Compound & System & Method & Remark & ΔE$_{ads}$ relative to the clean surface (positive = weaker adsorption) [eV] \\
\hline
H$_{2}$ adsorbed on a (110) molybdenum surface already carrying 2.3 acetylacetonate groups per square nanometer & 1.75 nm² cell, acac: acetylacetonate & rev-vdW-DF2 & this method missed its lab check on clean surfaces; it may split as it lands; the layer has a lower arrangement that the search missed; the clean surface's cell may differ in width & 0.00 \\
NiCp(NO) adsorbed on Si-terminated NiSi2(111) precovered with 15.6 Ni per nm² & cell cross-section 1.15 nm^2 & optB88-vdW//rev-vdW-DF2 & the same calculation in rev-vdW-DF2 missed its lab check on clean surfaces; it binds differently on the clean surface & -0.73 \\